| Crystal | Space group | Case | Method | Remark | Single-atom spring constant k_max along the stiffest direction with all other atoms clamped [eV/Å²] | on-site IFC (intermediate axis, other atoms fixed) [eV/Å²] | on-site force constant along the softest direction (all other atoms fixed) [eV/Å²] |
|---|---|---|---|---|---|---|---|
| zinc-blende indium phosphide | #216 | P antisite on the In site next to a Be substitutional on In (P_In–Be_In), charge +1, Cs symmetry, atom: the defect's P, with 4 P as neighbours | r²SCAN | further local modes may be missing; the cell may be too small | 11.6 | 11.2 | 11.0 |